Simulation summary

HgSnSeTe (Ima2)
functional: revTPSS
remark: doubtful: it includes the strain energy of another functional's geometry
E_form: -0.2 eV/atom

Sr2HfGeO6 (Fm-3m)
functional: r2SCAN+rVV10
lowest Γ-point phonon frequency excluding acoustic modes (imaginary reported as negative): -81.66 cm-1